Simulation summary

BaSbAs [P3m1, no. 156] / hybrid DFT (HSE06) / density of states within about 0.2 eV of the Fermi level: 0.149 states/eV per atom
Cr4SnS8 (001) surface [F-43m, no. 216], t_film = 15.0 Å / DFT (r2SCAN) / mean distance to the nearest neighbour: 2.367 Å / distance between the film's outermost nuclei: 12.99 Å / shortest distance between two atoms: 2.278 Å